DFT results

When Hf2Zr3O10 (I4/mmm) (-0.5% biaxial strain in the (001) plane) is calculated with MACE-MPA-0 (machine-learned potential), the total energy per atom referenced to zero strain is 1.054 meV per atom and the ⟨σ∥⟩ (tension positive) is -3.025 GPa.

We ran rev-vdW-DF2 on SnGeO2 (P4/nmm, no. 129) ((001) in-plane biaxial strain of +3%, no out-of-plane cell relaxation) and found that its total energy per atom referenced to zero strain is 15.61 meV per atom and its ⟨σ∥⟩ (tension positive) is 5.124 GPa.

When the mercury zinc sulfide HgZn3S4 (P3m1, no. 156) (ε_biax = -1% in the (10-10) plane) is calculated with PBEsol, the total energy per atom referenced to zero strain is 1.716 meV per atom and the ⟨σ∥⟩ (tension positive) is -1.232 GPa.

We ran PET-OMAD-S (machine-learned potential) on delta-titanium nitride (ε_biax = -0.75% in the (001) plane) and found that its total energy per atom referenced to zero strain is 2.214 meV per atom and its ⟨σ∥⟩ (tension positive) is -5.203 GPa.

When carbon (C) (Fd-3m, no. 227) (ε_biax = +1.5% in the (111) plane) is calculated with PBE+D4, the total energy per atom referenced to zero strain is 9.655 meV per atom and the ⟨σ∥⟩ (tension positive) is 17.64 GPa.

When PdSeS (P21/c, no. 14) ((010) in-plane biaxial strain of -2.4%, no out-of-plane cell relaxation) is calculated with PBEsol, the total energy per atom referenced to zero strain is 15.77 meV per atom and the ⟨σ∥⟩ (tension positive) is -5.279 GPa.

When the calcium lead fluoride CaPbF4 (R-3m, no. 166) (ε_biax = -1% in the (0001) plane) is calculated with PET-MAD-S 1.6 (machine-learned potential), the total energy per atom referenced to zero strain is 1.098 meV per atom and the ⟨σ∥⟩ (tension positive) is -1.145 GPa.

We ran PET-OMat-S (machine-learned potential) on double perovskite LiLa2RuO6 (ε_biax = +0.75% in the (100) plane) (remark: not the ground state) and found that its total energy per atom referenced to zero strain is 0.778 meV per atom and its ⟨σ∥⟩ (tension positive) is 1.319 GPa.

We ran MACE-MPA-0 (machine-learned potential) on intermetallic CuZr (Cm, no. 8) (ε_biax = +1.5% in the (001) plane) and found that its total energy per atom referenced to zero strain is 2.513 meV per atom and its ⟨σ∥⟩ (tension positive) is 1.434 GPa.

We ran PBEsol on the lanthanum rhenium silicide LaRe3Si2 (P6/mmm, no. 191) (ε_biax = +3% in the (0001) plane) (remark: doubtful) and found that its total energy per atom referenced to zero strain is 30.19 meV per atom.

We ran PBEsol on the magnesium mercury telluride MgHg2Te3 (I-4m2, no. 119) (-2.4% [110] uniaxial strain) and found that its total energy per atom referenced to zero strain is 1.322 meV per atom and its uniaxial tensile stress (negative in compression) is -0.499 GPa.

We ran PET-OMat-S (machine-learned potential) on the scandium gallium nitride ScGaN2 (R-3m, no. 166) (ε_biax = +0.5% in the (10-10) plane) and found that its total energy per atom referenced to zero strain is 0.503 meV per atom and its ⟨σ∥⟩ (tension positive) is 1.510 GPa.

We ran SevenNet-l3i5+D3(BJ) (machine-learned potential) on the copper indium gallium oxide Cu2InGaO4 (P-6m2, no. 187) (+1.5% strain along the [0001] axis, no transverse cell relaxation) and found that its total energy per atom referenced to zero strain is 3.562 meV per atom and its uniaxial tensile stress (negative in compression) is 6.011 GPa.

When In3GaSe2S2 (P3m1, no. 156) ((0001) in-plane biaxial strain of -3.6%, no out-of-plane cell relaxation) is calculated with PET-OMat-S+D3(BJ) (machine-learned potential), the total energy per atom referenced to zero strain is 22.74 meV per atom and the ⟨σ∥⟩ (tension positive) is -4.126 GPa.

When the potassium sodium gallium arsenide K2NaGaAs2 (Ibam, no. 72) (ε_biax = -1% in the (001) plane) is calculated with PBEsol, the total energy per atom referenced to zero strain is 0.963 meV per atom and the ⟨σ∥⟩ (tension positive) is -0.493 GPa.

When the tungsten molybdenum selenide WMoSe4 (P-6m2, no. 187) (-2.25% strain along the [0001] axis, no transverse cell relaxation) is calculated with GFN1-xTB (tight binding), the total energy per atom referenced to zero strain is 2.720 meV per atom and the uniaxial tensile stress (negative in compression) is -2.161 GPa.

When Na4BrCl3 (Pm-3m) (+4.5% biaxial strain in the (001) plane) is calculated with PET-MAD-S 1.6 (machine-learned potential), the total energy per atom referenced to zero strain is 15.13 meV per atom and the ⟨σ∥⟩ (tension positive) is 2.048 GPa.

We ran MACE-MPA-0 (machine-learned potential) on Sn3PbSe2Te2 (I4/mmm, no. 139) ((001) in-plane biaxial strain of +3%, no out-of-plane cell relaxation) and found that its total energy per atom referenced to zero strain is 17.24 meV per atom and its ⟨σ∥⟩ (tension positive) is 2.751 GPa.

We ran GFN1-xTB (tight binding) on SiGe (P63mc, no. 186) (+3% shear, axes [11-20] and [1-100]) and found that its total energy per atom referenced to zero strain is 2.487 meV per atom and its shearing stress (τ) is 1.141 GPa.

When a sheet of WMoS4 (+1.6% uniaxial strain along a shortest lattice vector) is calculated with revPBE, the total energy per atom referenced to zero strain is 2.680 meV per atom and the uniaxial membrane stress (negative in compression) is 1.900 N/m.

When Al3AsSb2 (Imm2, no. 44) ((001) in-plane biaxial strain of -3%, no out-of-plane cell relaxation) is calculated with PET-MAD-S 1.6 (machine-learned potential), the total energy per atom referenced to zero strain is 20.22 meV per atom and the ⟨σ∥⟩ (tension positive) is -4.227 GPa.

We ran PET-OMAD-S (machine-learned potential) on Ca2CdGeO5 (Pmm2, no. 25) (+3% shear, axes [100] and [001]) and found that its total energy per atom referenced to zero strain is 0.420 meV per atom and its shearing stress (τ) is 0.210 GPa.

We ran PBE on GeSi2N4 (Pm) (-0.75% biaxial strain in the (010) plane) (remark: doubtful) and found that its total energy per atom referenced to zero strain is 2.013 meV per atom.

We ran revPBE on HgZnSTe (P3m1) (-0.75% biaxial strain in the (0001) plane) and found that its total energy per atom referenced to zero strain is 0.571 meV per atom and its ⟨σ∥⟩ (tension positive) is -0.586 GPa.

We ran optB88-vdW on the scandium indium nitride ScInN2 (R-3m, no. 166) (-4.5% strain along the [0001] axis, no transverse cell relaxation) and found that its total energy per atom referenced to zero strain is 27.25 meV per atom and its uniaxial tensile stress (negative in compression) is -16.07 GPa.

When PtNi5Ge2Si4 (Pm, no. 6) (ε_biax = +1.5% in the (010) plane) is calculated with MACE-MPA-0 (machine-learned potential), the total energy per atom referenced to zero strain is 3.485 meV per atom and the ⟨σ∥⟩ (tension positive) is 2.836 GPa.

We ran MACE-MPA-0+D3(BJ) (machine-learned potential) on Ga3Sc2AlPN5 (P3, no. 143) ((11-20) in-plane biaxial strain of +4.5%, no out-of-plane cell relaxation) and found that its total energy per atom referenced to zero strain is 39.35 meV per atom and its ⟨σ∥⟩ (tension positive) is 9.790 GPa.

We ran PET-MAD-S 1.6 (machine-learned potential) on the bismuth aluminum oxide Bi2Al4O9 (Pbam, no. 55) (ε_biax = -2% in the (001) plane) and found that its total energy per atom referenced to zero strain is 7.735 meV per atom and its ⟨σ∥⟩ (tension positive) is -5.307 GPa.

We ran PET-OMAD-S (machine-learned potential) on indium phosphate (InPO4) (Pnma, no. 62) (-2.4% [010] uniaxial strain) and found that its total energy per atom referenced to zero strain is 2.868 meV per atom and its uniaxial tensile stress (negative in compression) is -3.076 GPa.

We ran PET-OMat-S (machine-learned potential) on MgHg3Ge2Se8 (C2, no. 5) ((001) in-plane biaxial strain of +1.6%, no out-of-plane cell relaxation) and found that its total energy per atom referenced to zero strain is 2.886 meV per atom and its ⟨σ∥⟩ (tension positive) is 0.978 GPa.

We ran MEAM (force field) on intermetallic Co3Pd (C2/m, no. 12) (ε_biax = +0.75% in the (001) plane) and found that its total energy per atom referenced to zero strain is 2.271 meV per atom and its ⟨σ∥⟩ (tension positive) is 3.782 GPa.

When beta-tellurium trioxide (+1.12% shear, axes [0001] and [11-20]) is calculated with PBEsol, the total energy per atom referenced to zero strain is 0.776 meV per atom and the shearing stress (τ) is 1.835 GPa.